Simulation summary

Crystal, Case, Method, Remark, EA [eV]
WSeTe, sheet, BLYP, doubtful, 3.6
Bi2S3 (bismuth sulfide), "freestanding sheet, bilayer, 0° twist, S over deeper-lying S", DFT-LDA, -, 5.6
In2SeS, "freestanding sheet, two stacked monolayers, same orientation, selenium over hollow sites", PBE+D3(BJ), doubtful, 4.9
BiSnSbTe4, "freestanding sheet, bilayer, 180° twist, Te on top of Te", r2SCAN+rVV10, doubtful, 4.4